Calculated properties

## Mo1 Ta5(010) surface in Cmmm, slab thickness = 6.9 Å
r2SCAN+rVV10+SOC results
surface energy γ: 3.01 J m⁻²

## cotunnite HfO2 in Pnma, (010) surface, 6.6 Å film
SevenNet-0 (machine-learned potential) results
surface energy γ: 0.62 J m⁻²

## cubic magnesium dioxide(110) surface, slab thickness = 3.4 Å
mBEEF results
remark: doubtful: it includes the strain energy of another functional's geometry
surface energy γ: 1.40 J m⁻²

## zircon-type ytterbium vanadate(110) surface, slab thickness = 9.9 Å
r²SCAN results
remark: doubtful: it includes the strain energy of another functional's geometry
surface energy γ: 0.96 J m⁻²